Li2MgHgAs2 (P-4m2) | r2SCAN | electron band mass: 0.07 m0